Simulation summary

1. amorphous In-Ga-Zn oxide (In:Ga:Zn = 1:3:6), Zn atom (bonded to 4 O; 3.09 Å from the defect) at an O vacancy (charge +2; the missing O was bonded to 2 Ga and 1 Zn; nearest metals Ga at 2.0 Å, Zn at 2.5 Å, Zn at 3.1 Å, Ga at 3.2 Å and Zn at 3.4 Å): HSE06 on r2SCAN geometries (remark: such values missed their lab check; a learned potential made the glass; includes a lasting rearrangement of the glass) quadrupole coupling C_Q of ⁶⁷Zn -16.1 MHz
2. amorphous Ga-Zn-O with Ga:Zn = 1:1, Zn atom (bonded to 4 O; 3.36 Å from the defect) at an O vacancy (charge +2; the missing O was bonded to 3 Ga; nearest metals Ga at 1.8 Å, Ga at 1.8 Å, Ga at 2.3 Å, Zn at 3.3 Å and Zn at 3.4 Å): HSE06 on r2SCAN geometries (remark: such values missed their lab check; a learned potential made the glass; includes a lasting rearrangement of the glass) quadrupole coupling C_Q of ⁶⁷Zn 21.7 MHz
3. amorphous Ga-Zn-O with Ga:Zn = 1:5, Zn atom (bonded to 4 O; 2.32 Å from the defect) at interstitial H (charge -1; as a hydroxyl; nearest metals Zn at 2.3 Å, Zn at 2.3 Å, Ga at 2.4 Å, Zn at 2.4 Å and Zn at 2.6 Å): LAK on r2SCAN geometries (remark: such values missed their lab check; a learned potential made the glass; it may ionize in a larger cell; metals trap two of the electrons, and in HSE06 such forms are almost never as stable as charge +1) quadrupole coupling C_Q of ⁶⁷Zn 17.5 MHz
4. amorphous Ga-Zn-O with Ga:Zn = 1:2, Zn atom (bonded to 4 O; 3.36 Å from the defect) at an O vacancy (charge +2; the missing O was bonded to 2 Ga and 1 Zn; nearest metals Zn at 2.8 Å, Ga at 2.9 Å, Ga at 3.0 Å, Zn at 3.0 Å and Ga at 3.3 Å): HSE06 on r2SCAN geometries (remark: such values missed their lab check; a learned potential made the glass; includes a lasting rearrangement of the glass) quadrupole coupling C_Q of ⁶⁷Zn 25.4 MHz
5. amorphous phase of In-Ga-Zn-O with 2:1:3 cation stoichiometry, Zn atom (bonded to 5 O at 1.94 to 2.22 Å), quenched structure 5, no defects: r2SCAN (remark: such values missed their lab check; a learned potential made the glass) quadrupole coupling C_Q of ⁶⁷Zn -23.3 MHz, field-gradient asymmetry η 0.56
6. amorphous Ga-Zn-O with Ga:Zn = 2:1, Zn atom (bonded to 3 O; to 4 O without the defect; 2.42 Å from the defect) at interstitial H (charge -1; as a hydroxyl; nearest metals Ga at 2.3 Å, Zn at 2.4 Å, Ga at 2.5 Å, Ga at 2.5 Å and Zn at 2.7 Å): LAK on r2SCAN geometries (remark: such values missed their lab check; a learned potential made the glass; metals trap two of the electrons; includes a lasting rearrangement of the glass) quadrupole coupling C_Q of ⁶⁷Zn -21.6 MHz
7. amorphous In-Zn-O with In:Zn = 1:3, Zn atom (bonded to 3 O; 3.98 Å from the defect) at interstitial H (charge -1; as a hydroxyl; nearest metals Zn at 2.3 Å, Zn at 2.5 Å, Zn at 2.7 Å, In at 2.7 Å and In at 2.7 Å): LAK on r2SCAN geometries (remark: such values missed their lab check; a learned potential made the glass; it may ionize in a larger cell; metals trap two of the electrons, and in HSE06 such forms are almost never as stable as charge +1) quadrupole coupling C_Q of ⁶⁷Zn 55.8 MHz
8. amorphous In-Zn oxide (In:Zn = 1:2), Zn atom (bonded to 4 O; 2.50 Å from the defect) at interstitial H (charge -1; as a hydroxyl; nearest metals Zn at 2.5 Å, Zn at 2.6 Å, Zn at 2.7 Å, Zn at 2.8 Å and Zn at 2.9 Å): HSE06 on r2SCAN geometries (remark: such values missed their lab check; a learned potential made the glass; it may ionize in a larger cell; metals trap two of the electrons, and in HSE06 such forms are almost never as stable as charge +1; includes a lasting rearrangement of the glass) quadrupole coupling C_Q of ⁶⁷Zn 25.8 MHz